Relaxed structures from a DFT study of interstitial H near the interface of amorphous La2O3 on amorphous SiO2

They can include metastable forms and reference structures, such as a clean host or a free molecule. Learned potentials proposed many of the starting structures, and made any amorphous part.

A periodic cell (HLa36O124Si35, charge +1), relaxed in HSE06:
196
Lattice="11 0 0 0 11 0 0 0 26.0342" pbc="T T T"
La 4.913 10.487 0.014
O 0.952 8.066 0.175
O 5.554 8.138 0.193
La 1.283 0.612 0.445
O 7.359 10.758 0.533
O 2.717 3.473 0.744
O 9.921 0.329 0.874
La 8.708 3.021 0.859
O 0.113 3.144 0.857
La 10.232 6.568 0.982
O 3.008 10.148 1.079
La 2.896 7.443 1.441
O 6.075 3.51 1.567
O 8.896 4.941 2.3
O 1.04 6.249 2.399
O 5.367 10.814 2.381
O 9.369 8.152 2.497
La 7.213 9.174 2.579
O 1.244 0.684 2.839
La 6.556 5.547 2.822
O 8.518 2.057 2.937
O 4.188 5.966 2.89
La 2.741 4.195 3.234
La 10.057 0.072 3.371
La 6.241 1.812 3.423
La 3.225 10.692 3.444
O 2.788 8.436 3.497
O 3.718 2.282 4.097
O 6.372 7.642 4.076
La 0.114 7.459 4.291
La 9.547 3.919 4.363
O 7.908 10.284 4.437
O 6.852 4.232 4.526
O 0.986 3.973 4.744
O 10.31 1.694 5.046
La 4.04 7.265 5.034
O 10.921 9.586 4.993
La 1.567 1.791 5.514
O 3.616 5.042 5.582
O 9.815 5.896 5.643
O 6.437 1.686 5.663
O 2.884 10.772 5.915
O 1.74 7.409 6.097
La 7.483 8.523 6.152
La 5.374 3.645 6.294
La 8.497 0.981 6.4
La 1.517 5.197 6.837
O 5.299 8.218 6.894
La 1.238 9.577 7.004
O 1.642 2.787 7.58
O 8.788 3.059 7.574
O 7.386 10.354 7.603
La 4.872 10.446 7.842
O 10.543 0.224 7.885
La 8.821 5.609 7.914
O 8.785 7.908 7.985
O 6.295 4.948 8.06
O 5.085 2.007 8.302
O 10.961 5.176 8.612
O 2.806 9.749 8.639
O 2.949 5.326 8.843
La 10.661 2.577 9.009
La 4.843 6.793 9.123
La 7.087 2.903 9.299
La 9.268 9.838 9.263
La 3.213 2.86 9.359
O 5.253 9.101 9.788
O 8.913 1.384 10.091
O 8.462 4.598 10.159
La 1.208 5.883 10.489
O 0.16 8.812 10.605
O 1.155 3.556 10.655
O 2.566 1.13 10.827
La 2.62 9.722 10.883
O 3.167 7.202 11.105
O 6.069 6.579 11.175
O 4.152 3.737 11.494
O 8.434 9.841 11.486
O 6.513 2.337 11.583
La 6.32 8.869 11.755
La 7.994 5.34 12.173
La 8.553 1.16 12.284
Si 5.357 3.109 12.4
La 1.99 2.512 12.519
O 4.691 10.446 12.453
O 10.646 6.24 12.626
La 10.255 8.757 12.706
La 4.253 6.063 12.791
O 0.045 1.437 13.081
O 1.91 5.011 13.11
O 1.516 9.668 13.149
O 5.958 4.384 13.18
O 8.835 3.365 13.28
O 4.561 2.017 13.359
O 8.165 7.566 13.379
Si 4.671 0.415 13.715
Si 0.566 5.596 13.798
O 5.672 7.652 13.93
O 9.508 10.69 14.049
O 3.298 0.188 14.549
Si 10.611 0.766 14.503
O 6.058 0.257 14.58
Si 7.125 7.71 14.625
Si 2.03 10.162 14.581
Si 9.474 3.484 14.746
O 10.771 4.477 14.673
O 0.979 6.798 14.868
O 0.851 0.049 15.297
O 9.956 2.038 15.327
O 3.526 6.285 15.405
O 2.517 8.848 15.418
O 7.363 9.121 15.401
O 8.322 4.095 15.728
O 7.433 6.566 15.739
Si 2.235 7.302 15.743
Si 6.695 10.497 15.876
O 5.682 4.714 16.185
Si 7.269 5.116 16.404
O 7.783 0.442 16.616
Si 4.256 5.347 16.577
O 3.148 4.218 16.929
O 5.483 10.194 16.902
O 2.086 7.221 17.356
O 0.982 2.819 17.726
O 4.497 6.342 17.828
Si 8.278 1.135 17.984
O 7.621 5.137 18.001
O 9.885 1.3 18.105
Si 2.405 3.45 18.142
O 7.576 2.575 18.212
Si 3.347 7.346 18.383
Si 5.18 9.803 18.428
O 3.902 8.837 18.48
O 3.424 2.293 18.604
Si 10.764 2.497 18.752
O 9.788 3.785 18.929
Si 8.168 3.915 18.913
O 6.485 9.073 19.091
O 4.827 0.143 19.259
O 7.833 0.27 19.254
O 2.007 4.456 19.357
Si 3.75 1.216 19.756
O 2.927 6.84 19.832
Si 7.588 9.874 19.971
O 2.405 0.44 20.201
O 0.376 2.101 20.212
O 9.021 9.151 20.196
O 7.669 4.042 20.45
Si 2.541 5.436 20.51
Si 1.101 0.909 21.046
O 4.366 2.057 21.003
O 3.819 4.703 21.15
O 0.305 8.141 21.109
O 0.023 10.727 21.152
Si 10.228 9.336 21.272
O 6.885 10.199 21.381
O 1.503 5.875 21.688
Si 4.388 3.4 21.886
Si 7.452 3.786 22.019
Si 1.35 7.444 22.12
O 2.837 8.127 22.11
O 5.869 3.753 22.372
O 1.69 1.386 22.483
O 8.048 2.365 22.547
O 9.539 9.286 22.721
Si 6.3 10.137 22.844
O 8.071 4.981 22.894
O 4.737 9.741 22.955
O 3.532 3.153 23.25
Si 3.859 8.421 23.308
O 6.371 0.571 23.59
O 0.846 7.632 23.646
O 4.902 7.254 23.688
O 7.132 9.069 23.722
Si 2.486 1.979 23.762
Si 7.56 1.653 23.929
Si 8.696 8.688 23.931
O 8.856 7.109 24.082
Si 8.171 5.665 24.352
O 8.801 0.849 24.607
O 1.336 2.74 24.646
H 1.05 5.489 24.619
O 3.01 8.696 24.668
O 0.871 10.236 24.662
O 3.337 1.119 24.826
Si 1.322 8.737 24.806
O 6.98 2.684 24.999
O 6.683 5.906 25.023
Si 5.368 6.882 25.221
O 9.17 9.293 25.346
O 9.065 4.945 25.439
O 1.127 5.258 25.548
La 4.908 3.673 25.71
O 4.284 5.89 25.871
Si 8.808 10.795 25.885
Si 1.312 3.688 26

A periodic cell (HLa36O124Si35, net moment 1 μB), relaxed in HSE06:
196
Lattice="11 0 0 0 11 0 0 0 26.0342" pbc="T T T"
Si 1.344 3.87 0.078
La 4.884 10.428 0.114
O 5.663 8.098 0.281
O 0.96 8.164 0.333
La 1.317 0.862 0.487
O 7.395 10.799 0.609
La 8.695 2.997 0.79
O 9.958 0.402 0.854
O 0.089 3.244 0.88
O 2.702 3.336 0.863
La 10.311 6.442 0.914
O 2.997 10.467 1.121
La 2.794 6.993 1.4
O 6.089 3.284 1.563
O 8.786 4.945 2.21
O 9.479 8.207 2.548
La 7.244 8.983 2.51
O 5.365 10.569 2.469
O 0.899 6.113 2.592
La 6.47 5.319 2.817
O 8.585 2.041 2.865
O 4.101 5.694 2.936
O 1.286 0.927 2.953
La 10.055 0.055 3.312
La 6.333 1.539 3.426
La 2.72 3.813 3.35
O 2.763 8.274 3.385
La 3.099 10.582 3.49
O 6.368 7.485 4.043
O 4.083 2.234 4.125
La 9.594 3.88 4.237
La 0.155 7.544 4.213
O 7.931 10.224 4.376
O 6.966 4.094 4.582
O 0.364 9.801 4.843
O 0.979 3.645 4.881
La 3.99 7.105 4.958
O 10.101 1.63 5.064
O 3.55 4.893 5.616
O 9.993 5.771 5.641
O 6.363 1.451 5.737
La 1.226 1.518 5.792
O 2.986 10.727 5.994
O 1.775 7.321 6.068
La 7.333 8.536 6.1
La 5.322 3.463 6.18
La 8.457 0.967 6.506
La 1.408 5.11 6.768
O 5.185 8.173 6.869
La 1.319 9.418 7.022
O 8.707 3.072 7.589
O 7.309 10.29 7.65
O 1.43 2.758 7.75
La 4.811 10.544 7.719
O 10.536 10.964 7.674
La 8.771 5.574 7.755
O 8.725 7.862 7.818
O 6.251 4.929 8.073
O 4.972 2.02 8.281
O 10.886 5.242 8.612
O 2.762 9.922 8.681
O 2.888 5.404 8.844
La 4.816 6.781 9.048
La 10.52 2.872 9.24
La 9.262 9.729 9.159
La 6.984 2.942 9.252
La 3.128 2.949 9.376
O 5.142 9.14 9.821
O 8.868 1.35 10.026
O 8.561 4.487 10.136
La 1.157 6.101 10.439
O 0.024 8.472 10.498
O 1.139 3.69 10.744
O 2.635 1.23 10.917
La 2.889 9.833 10.889
O 6.122 6.569 11.103
O 3.186 7.267 11.125
O 8.464 9.81 11.417
O 4.153 3.801 11.516
O 6.505 2.396 11.56
La 6.362 8.837 11.688
La 8.014 5.333 12.113
La 8.513 1.138 12.203
Si 5.369 3.167 12.402
O 4.857 10.535 12.441
La 1.99 2.595 12.572
La 10.26 8.731 12.636
O 10.679 6.251 12.65
La 4.243 6.089 12.772
O 0.01 1.47 12.997
O 1.541 9.686 13.047
O 8.823 3.364 13.237
O 5.99 4.439 13.171
O 1.96 5.05 13.221
O 4.599 2.083 13.388
O 8.182 7.574 13.358
Si 4.732 0.479 13.717
Si 0.58 5.613 13.838
O 5.685 7.678 13.88
O 9.501 10.692 13.976
Si 10.592 0.784 14.414
O 3.317 0.198 14.463
Si 2.035 10.188 14.484
O 6.076 0.339 14.644
Si 7.13 7.73 14.591
Si 9.451 3.485 14.707
O 10.756 4.472 14.663
O 0.949 6.811 14.931
O 0.86 0.087 15.188
O 9.936 2.033 15.276
O 2.5 8.886 15.349
O 3.529 6.353 15.425
O 7.345 9.143 15.374
O 8.294 4.103 15.684
O 7.428 6.589 15.713
Si 2.228 7.356 15.748
Si 6.705 10.514 15.901
O 5.663 4.766 16.196
Si 7.262 5.137 16.376
Si 4.249 5.419 16.602
O 7.816 0.395 16.686
O 5.479 10.219 16.913
O 3.136 4.302 16.97
O 2.097 7.336 17.363
O 0.988 2.885 17.738
O 4.49 6.418 17.852
Si 8.302 1.146 18.026
O 7.629 5.154 17.969
O 9.91 1.329 18.116
O 7.591 2.59 18.187
Si 2.396 3.532 18.186
Si 3.343 7.429 18.409
O 3.922 8.909 18.537
Si 5.2 9.873 18.455
O 3.414 2.369 18.636
Si 10.774 2.538 18.759
O 9.787 3.818 18.92
Si 8.168 3.936 18.893
O 6.528 9.155 19.085
O 4.845 0.229 19.263
O 7.873 0.342 19.346
O 1.979 4.535 19.396
Si 3.776 1.302 19.79
O 2.88 6.933 19.846
Si 7.613 9.921 20.022
O 0.393 2.155 20.215
O 2.446 0.526 20.279
O 9.055 9.213 20.252
O 7.659 4.056 20.421
Si 2.519 5.531 20.546
O 4.408 2.165 21.007
Si 1.122 0.998 21.096
O 3.845 4.814 21.11
O 0.334 8.208 21.215
O 0.061 10.799 21.187
Si 10.265 9.411 21.335
O 6.848 10.162 21.414
O 1.501 5.945 21.744
Si 4.406 3.523 21.877
Si 7.466 3.826 22.002
O 2.868 8.111 22.244
Si 1.35 7.495 22.259
O 5.888 3.859 22.362
O 1.659 1.529 22.53
O 8.025 2.384 22.52
H 10.706 3.883 22.517
O 8.129 5.029 22.83
O 9.554 9.411 22.773
Si 6.313 10.101 22.902
O 4.761 9.7 23.084
O 3.524 3.306 23.217
Si 3.873 8.39 23.457
O 6.393 0.554 23.6
O 7.173 9.029 23.745
Si 2.474 2.167 23.788
O 4.896 7.206 23.827
O 0.841 7.779 23.76
Si 7.554 1.666 23.908
O 8.996 7.137 24.041
Si 8.752 8.71 23.958
Si 8.296 5.689 24.296
O 8.79 0.88 24.621
O 1.375 2.963 24.694
O 3.375 1.313 24.817
O 3.047 8.703 24.828
O 0.953 10.337 24.784
O 6.963 2.716 24.947
O 6.86 5.985 25.017
Si 1.344 8.825 24.963
O 9.187 4.901 25.334
Si 5.502 6.835 25.312
O 9.175 9.322 25.386
La 4.848 3.49 25.753
O 1.346 5.443 25.947
Si 8.825 10.832 25.911
O 4.525 5.766 26.015

A periodic cell (HLa36O124Si35, charge -1), relaxed in HSE06:
196
Lattice="11 0 0 0 11 0 0 0 26.0342" pbc="T T T"
Si 1.373 3.91 0.093
O 0.969 8.139 0.272
La 5.19 10.393 0.286
O 5.782 7.939 0.359
La 1.803 0.766 0.493
O 7.685 10.784 0.725
O 10.22 0.488 0.762
La 8.791 3.005 0.829
O 2.707 3.431 0.902
La 10.474 6.343 0.881
O 0.1 3.461 0.972
O 3.158 9.944 1.224
La 2.954 7.292 1.355
O 6.222 3.415 1.622
O 8.912 4.968 2.262
O 1.132 6.162 2.534
O 9.667 8.247 2.574
O 5.545 10.62 2.64
La 7.506 9.059 2.666
La 6.592 5.475 2.764
O 1.514 0.866 2.856
O 8.639 2.018 2.942
O 4.266 5.893 2.952
La 10.285 0.14 3.234
La 2.803 4.13 3.24
La 6.332 1.752 3.385
O 2.776 8.268 3.523
La 3.268 10.481 3.526
O 6.525 7.574 4.132
La 0.343 7.598 4.171
O 3.921 2.376 4.292
La 9.689 3.936 4.273
O 6.929 4.197 4.536
O 8.255 10.136 4.566
O 1.084 3.869 4.767
O 0.552 9.865 4.784
O 10.412 1.688 5.011
La 4.132 7.184 5.034
La 1.663 1.711 5.488
O 6.529 1.586 5.649
O 3.641 5.054 5.672
O 10.037 5.808 5.685
O 3.166 10.71 6.025
La 5.372 3.537 6.176
O 1.826 7.42 6.168
La 7.508 8.476 6.204
La 8.601 0.924 6.309
La 1.48 5.191 6.765
O 5.331 8.148 6.947
La 1.36 9.57 6.99
O 1.669 2.741 7.575
O 8.841 3.023 7.573
O 7.448 10.338 7.619
La 8.862 5.549 7.828
La 4.9 10.468 7.793
O 10.581 0.161 7.851
O 8.852 7.86 7.989
O 6.297 4.906 8.054
O 5.08 1.975 8.284
O 10.961 5.128 8.603
O 2.831 9.802 8.676
O 2.934 5.331 8.886
La 10.697 2.546 8.969
La 4.863 6.754 9.046
La 7.098 2.888 9.207
La 9.282 9.826 9.229
La 3.227 2.881 9.325
O 5.26 9.059 9.776
O 8.947 1.364 10.077
O 8.452 4.588 10.128
La 1.189 5.887 10.443
O 1.145 3.565 10.648
O 0.158 8.796 10.612
O 2.548 1.147 10.823
La 2.603 9.717 10.879
O 3.126 7.229 11.148
O 6.049 6.565 11.162
O 6.472 2.341 11.519
O 4.11 3.754 11.498
O 8.411 9.84 11.463
La 6.284 8.862 11.713
La 7.964 5.355 12.102
La 8.522 1.169 12.226
Si 5.338 3.116 12.363
O 4.641 10.439 12.44
La 1.962 2.518 12.486
O 10.588 6.254 12.6
La 10.212 8.765 12.681
La 4.212 6.055 12.759
O 10.991 1.454 13.052
O 1.841 5.008 13.148
O 1.441 9.706 13.143
O 5.948 4.379 13.151
O 4.548 2.021 13.329
O 8.763 3.385 13.255
O 8.114 7.599 13.38
Si 4.61 0.422 13.685
Si 0.489 5.619 13.788
O 5.608 7.649 13.917
O 9.45 10.709 14.039
O 3.223 0.232 14.511
Si 10.546 0.797 14.472
O 5.96 0.238 14.59
Si 7.059 7.716 14.607
Si 1.956 10.208 14.564
Si 9.382 3.514 14.723
O 10.647 4.548 14.685
O 0.892 6.846 14.847
O 0.787 0.099 15.29
O 9.892 2.074 15.285
O 3.429 6.328 15.385
O 2.442 8.899 15.411
O 7.254 9.109 15.437
O 8.211 4.074 15.727
O 7.377 6.563 15.71
Si 2.149 7.35 15.719
Si 6.567 10.48 15.89
O 5.564 4.755 16.115
Si 7.154 5.118 16.36
O 7.633 0.437 16.633
Si 4.168 5.413 16.56
O 5.355 10.21 16.928
O 3.085 4.29 16.978
O 2.005 7.274 17.335
O 0.835 3.032 17.568
O 4.432 6.428 17.79
O 9.735 1.395 17.907
Si 8.14 1.156 17.974
O 7.409 5.14 17.974
Si 2.266 3.521 18.138
O 7.391 2.568 18.233
Si 3.259 7.394 18.372
Si 10.594 2.612 18.522
O 3.805 8.883 18.526
Si 5.075 9.858 18.471
O 3.174 2.258 18.563
O 9.604 3.87 18.771
Si 7.987 3.934 18.885
O 6.406 9.161 19.117
O 4.668 0.195 19.284
O 7.835 0.293 19.29
O 1.917 4.469 19.412
Si 3.607 1.293 19.782
O 2.822 6.872 19.803
O 0.206 2.147 19.927
Si 7.556 9.894 20.011
O 8.994 9.155 20.199
O 2.289 0.583 20.398
O 7.564 4.053 20.436
Si 2.445 5.498 20.542
O 4.318 2.209 20.906
Si 0.854 1.11 20.96
O 0.394 8.309 21.141
O 10.853 10.87 21.126
O 3.768 4.819 21.163
Si 10.208 9.4 21.279
O 6.872 10.157 21.438
O 1.406 5.964 21.698
Si 4.327 3.494 21.879
Si 7.402 3.797 22.024
Si 1.357 7.529 22.205
O 2.921 8.026 22.222
O 1.118 1.999 22.283
O 5.814 3.779 22.392
O 8.017 2.369 22.506
O 9.517 9.312 22.715
O 8.079 5.002 22.834
Si 6.319 10.122 22.93
O 4.774 9.677 23.055
O 3.405 3.192 23.181
Si 3.931 8.332 23.443
Si 2.132 2.2 23.526
O 6.398 0.587 23.6
O 0.808 7.836 23.682
H 2.712 0.901 23.835
O 5.013 7.205 23.826
O 7.193 9.116 23.839
Si 7.613 1.645 23.923
Si 8.761 8.704 23.982
O 8.887 7.119 24.084
Si 8.261 5.634 24.32
O 8.855 0.821 24.569
O 1.383 2.844 24.794
O 3.064 8.571 24.787
O 1.122 10.345 24.772
Si 1.384 8.802 24.916
O 7.103 2.704 24.985
O 6.814 5.804 25.05
O 9.219 4.873 25.315
Si 5.507 6.742 25.341
O 9.341 9.33 25.344
La 4.914 3.398 25.778
O 1.367 5.447 25.764
O 4.124 1.281 25.936
Si 9.055 10.847 25.905
O 4.422 5.76 25.983

A periodic cell (HLa72O248Si70, charge +1), relaxed in HSE06:
391
Lattice="11 11 0 -11 11 0 0 0 26.0342" pbc="T T T"
O 4.594 5.779 0.04
Si 1.398 3.805 0.092
La -6.142 10.523 0.066
O 5.667 8.146 0.247
O -5.43 8.165 0.201
O 1.004 19.118 0.158
O 0.93 8.126 0.329
O 7.406 10.721 0.537
La 1.306 11.709 0.458
La -9.692 11.771 0.493
O -3.65 10.884 0.556
O 2.718 14.517 0.713
La -2.253 2.938 0.801
O 0.113 3.173 0.845
La -2.296 14.09 0.836
O 2.738 3.264 0.9
La -0.677 6.369 0.916
O -1.073 11.385 0.879
O 9.955 11.361 0.854
O 0.132 14.217 0.894
O 3.077 10.428 1.04
La -0.738 17.655 0.984
O -8.046 10.219 1.13
La 2.799 7 1.417
La 2.928 18.526 1.445
O -4.802 14.352 1.56
O 5.969 14.548 1.552
O -2.114 4.821 2.254
O -2.138 16.053 2.259
La -3.779 9.093 2.426
O -5.685 10.711 2.388
O 5.446 10.738 2.412
O 1.06 17.318 2.39
O -1.745 7.929 2.461
O -1.468 19.341 2.54
O 0.93 6.134 2.619
La 7.199 9.109 2.602
La -4.373 5.546 2.776
La -4.533 16.41 2.827
O 1.274 11.648 2.912
O -9.756 11.856 2.915
O 8.457 12.979 2.856
O -2.346 13.138 2.936
O 4.241 17.035 2.861
O 4.094 5.684 2.968
La 2.805 15.25 3.168
O 2.915 8.325 3.338
La 10.042 10.981 3.338
La 6.172 12.831 3.324
La 2.689 3.841 3.417
La 3.262 10.554 3.377
La -0.944 11.148 3.362
La -4.617 12.6 3.442
O -8.219 8.458 3.531
La -7.84 10.771 3.551
O 6.335 7.552 4.046
O -4.566 7.631 4.053
O -6.939 13.182 4.071
O 3.741 13.337 4.062
O -3.173 10.411 4.197
La -1.485 3.812 4.309
La -0.097 7.403 4.275
La -1.379 14.984 4.297
La 0.26 18.575 4.267
O -4.117 4.211 4.495
O 7.964 10.124 4.548
O -4.046 15.215 4.584
O 1.061 14.991 4.663
O 0.907 3.651 4.933
O 0.278 20.756 4.947
O -0.971 1.58 5.048
La 3.946 7.132 4.989
La -6.876 7.275 5
O -0.379 9.546 5.075
O -0.606 12.739 5.052
La 1.679 12.807 5.404
O 3.525 4.898 5.626
O -1.202 5.776 5.635
O 6.319 12.63 5.572
O 3.661 16.052 5.555
O -4.482 12.613 5.736
O -1 16.897 5.669
La 1.117 1.493 5.904
O 2.835 10.7 5.85
O 1.667 7.37 6.014
La -3.464 8.63 6.021
O -8.058 10.787 6.096
O 1.836 18.382 6.098
La 7.399 8.445 6.178
La -5.623 14.537 6.229
La 5.382 14.652 6.241
La -2.38 12.026 6.412
La 8.298 11.953 6.416
La 1.425 5.135 6.803
O -5.623 8.284 6.811
La 1.512 16.176 6.776
O 5.191 8.152 6.897
La 1.154 9.545 6.937
La 1.379 20.422 7.114
O 1.676 13.776 7.542
O -2.331 3.065 7.562
O 7.279 10.277 7.627
O -3.552 10.39 7.559
O -2.15 14.069 7.599
O 10.666 11.202 7.737
O 1.47 2.806 7.753
La -2.257 5.619 7.835
La 4.768 10.407 7.78
La -6.046 10.489 7.81
O -2.222 7.91 7.857
O -0.484 11.189 7.933
La -2.123 16.609 7.887
O -4.722 15.936 8.038
O -2.166 18.922 7.964
O -4.733 4.962 8.075
O 5.081 12.995 8.241
O -5.955 13.027 8.318
O -0.118 5.234 8.61
O 2.692 9.798 8.608
O -0.005 16.188 8.607
O -8.009 9.499 8.702
O 2.892 5.38 8.831
O 2.956 16.349 8.844
La -0.298 13.534 9
La 4.807 6.74 9.071
La -6.149 6.896 9.101
La -0.457 2.81 9.172
La -1.817 9.784 9.223
La 9.328 9.893 9.196
La -3.919 13.936 9.263
La 3.234 13.886 9.317
La 7.024 13.925 9.286
La -7.831 13.928 9.361
O -5.448 9.104 9.718
O 5.086 9.123 9.8
O -2.092 12.405 10.077
O 8.879 12.35 10.057
O -2.55 15.643 10.135
O -2.461 4.516 10.157
La 1.136 6.06 10.462
La 1.267 16.867 10.451
O 0.2 19.942 10.545
O 0.105 8.547 10.59
O 1.191 14.551 10.628
O 1.113 3.668 10.725
La 2.736 9.731 10.848
O 2.625 12.147 10.808
O -8.481 12.172 10.815
La -8.436 9.778 10.909
O 6.058 6.586 11.139
O 3.146 7.224 11.124
O 3.227 18.265 11.105
O -4.894 6.578 11.168
O 8.445 9.827 11.421
O -2.533 9.844 11.484
O -6.864 14.763 11.496
O 4.168 14.752 11.488
O 6.513 13.342 11.583
O -4.49 13.378 11.555
La 6.325 8.857 11.685
La -4.651 8.879 11.766
La -3.022 16.357 12.143
La -2.983 5.339 12.151
La -2.447 12.176 12.25
La 8.527 12.149 12.256
O -6.326 10.456 12.425
O 4.786 10.489 12.445
Si -5.647 14.132 12.385
Si 5.369 14.128 12.4
La 1.969 2.575 12.528
La 2.023 13.513 12.493
O -0.335 17.29 12.588
O -0.343 6.23 12.662
La -0.733 8.744 12.693
La -0.763 19.776 12.659
La 4.231 6.077 12.789
La 4.279 17.084 12.773
O 0.048 12.469 13.025
O 0.034 1.444 13.072
O 1.545 9.698 13.094
O 1.911 16.029 13.082
O 1.942 5.026 13.201
O -9.519 9.662 13.15
O -2.167 14.387 13.241
O -5.05 15.403 13.174
O 5.984 15.401 13.171
O -2.174 3.358 13.277
O -6.434 13.028 13.338
O -2.821 7.565 13.38
O 4.577 13.045 13.371
O -2.839 18.6 13.356
Si -6.346 11.425 13.688
Si 4.719 11.442 13.716
Si 0.573 5.595 13.841
Si 0.57 16.63 13.764
O -5.312 7.642 13.948
O 5.666 7.69 13.885
O -1.474 10.717 14.021
O 9.492 10.687 14.021
Si -0.409 0.766 14.485
Si 2.046 10.184 14.534
O -7.733 11.214 14.508
O 3.337 11.18 14.522
Si -0.375 11.801 14.452
Si -3.855 7.715 14.629
Si 7.112 7.738 14.595
Si -8.989 10.176 14.57
O -4.974 11.243 14.569
O 6.095 11.316 14.606
O -0.252 15.529 14.638
Si -1.539 3.477 14.746
O -0.231 4.455 14.686
Si -1.532 14.515 14.707
O 0.989 17.821 14.845
O 0.954 6.8 14.922
O 0.88 11.098 15.237
O -1.074 2.023 15.324
O -10.173 11.05 15.29
O -1.022 13.076 15.281
O 3.526 6.333 15.43
O -8.468 8.873 15.399
O 2.489 8.871 15.393
O -3.623 9.14 15.387
O 7.342 9.135 15.401
O 3.529 17.306 15.389
O -2.682 4.102 15.73
O -2.698 15.106 15.687
O -3.59 17.577 15.695
Si 2.243 18.326 15.722
O -3.533 6.588 15.756
Si 2.223 7.333 15.763
Si -4.297 10.513 15.862
Si 6.695 10.514 15.896
O -5.34 15.741 16.192
O 5.69 15.753 16.18
Si -3.72 5.135 16.409
Si -3.745 16.131 16.372
Si 4.24 5.381 16.599
O -3.205 11.489 16.555
Si 4.271 16.396 16.573
O 7.789 11.402 16.7
O 3.12 4.26 16.943
O -5.469 10.213 16.932
O 5.444 10.228 16.882
O 3.171 15.271 16.955
O 2.094 18.263 17.336
O 2.086 7.281 17.378
O 1.011 13.855 17.704
O 0.962 2.864 17.756
O 4.516 17.417 17.802
O 4.478 6.358 17.864
Si -2.697 12.152 17.935
O -3.386 5.152 18.009
Si 8.271 12.148 18.047
O -1.09 12.329 18.042
O -3.37 16.151 17.962
O -1.12 1.323 18.161
Si 2.384 3.504 18.171
O -3.405 13.583 18.202
O 7.565 13.594 18.21
Si 2.419 14.494 18.155
Si 3.339 7.38 18.417
Si 5.185 9.841 18.419
Si 3.353 18.405 18.363
O -7.102 8.899 18.479
O 3.923 8.861 18.511
Si -5.808 9.848 18.459
O 3.433 13.331 18.616
O -7.589 13.35 18.626
Si -0.22 13.52 18.708
Si -0.245 2.533 18.792
Si -2.856 3.93 18.93
O -1.19 14.813 18.869
Si -2.809 14.936 18.877
O -1.237 3.809 18.969
O 6.533 9.132 19.018
O -4.534 9.101 19.166
O -3.113 11.241 19.178
O -6.165 11.204 19.259
O 4.833 11.177 19.26
O 1.987 4.518 19.377
O 7.82 11.346 19.363
O 1.999 15.491 19.371
Si 3.756 12.25 19.766
Si -7.224 12.287 19.781
O 2.924 17.889 19.804
O 2.896 6.897 19.866
Si -3.383 9.904 19.989
Si 7.589 9.896 19.984
O 0.39 2.165 20.247
O -1.969 9.152 20.244
O 9.048 9.218 20.195
O 2.411 11.473 20.212
O 0.369 13.115 20.174
O -8.558 11.521 20.269
O -3.278 15.083 20.416
O -3.386 4.04 20.458
Si 2.51 5.491 20.548
Si 2.553 16.493 20.501
Si 1.091 11.94 21.036
O -6.572 13.139 20.996
O 4.363 13.1 21.01
Si -9.871 11.994 21.098
O 3.861 15.767 21.095
O 0.33 19.206 21.099
O 3.807 4.762 21.156
O 0.329 8.169 21.203
O 0.019 10.754 21.15
O 0.064 21.795 21.171
Si -0.758 9.356 21.322
Si -0.738 20.409 21.268
O 6.807 10.066 21.38
O -4.046 10.333 21.39
O 1.469 5.894 21.729
O 1.539 16.947 21.695
Si -6.567 14.482 21.886
Si 4.369 14.459 21.872
Si -3.578 3.803 22.036
Si -3.499 14.839 21.989
O -8.126 8.196 22.087
Si 1.384 18.524 22.116
Si 1.329 7.44 22.247
O 2.851 8.056 22.248
O -5.081 14.87 22.318
O 5.841 14.774 22.415
O 1.649 12.447 22.472
O -9.307 12.501 22.534
O -2.942 13.398 22.507
O 8.019 13.383 22.564
O -1.431 20.381 22.715
O -1.449 9.333 22.77
Si -4.674 10.215 22.837
O -2.958 5.027 22.87
O -6.236 9.813 22.885
Si 6.316 10.034 22.88
O -2.827 16.009 22.856
O 4.765 9.64 23.119
O 3.445 14.27 23.194
Si -7.111 8.509 23.286
O -7.381 14.206 23.262
Si 3.86 8.325 23.461
O 6.41 11.493 23.569
O -4.616 11.634 23.609
O 0.893 18.756 23.636
O -6.084 7.333 23.682
O 7.201 8.98 23.72
O -3.871 9.116 23.703
Si 2.454 13.063 23.739
O 4.889 7.147 23.832
O 0.806 7.693 23.752
Si -8.484 13.102 23.802
Si 7.548 12.618 23.927
Si -3.425 12.723 23.91
Si -2.213 19.684 23.912
Si -2.315 8.731 23.962
O -1.938 18.118 23.995
O -2.173 7.149 24.125
Si -2.85 5.691 24.34
Si -2.665 16.696 24.308
O 8.81 11.843 24.605
O -2.188 11.929 24.612
O 1.299 13.805 24.64
H 1.011 16.55 24.629
O 1.435 2.92 24.7
O -7.944 8.824 24.651
O -10.1 10.344 24.704
O 3.015 8.626 24.818
O 0.926 10.257 24.751
O -7.63 12.21 24.85
O 3.358 12.23 24.767
Si 1.362 19.848 24.815
Si 1.319 8.743 24.941
O -3.995 13.79 24.944
O -4.344 5.922 25.008
O 6.927 13.611 25.009
O -4.093 17.031 25.024
Si -5.642 6.921 25.211
Si 5.533 6.853 25.321
O 9.23 9.281 25.343
O -1.977 4.906 25.395
O -1.882 9.365 25.375
O -1.768 15.958 25.381
O 1.15 16.329 25.553
La 4.882 14.705 25.653
La -6.111 14.523 25.801
O 4.252 16.945 25.839
Si 8.848 10.781 25.883
Si -2.201 10.881 25.894
O 1.397 5.379 25.971
La 4.95 10.472 26.02
Si 1.301 14.754 25.995
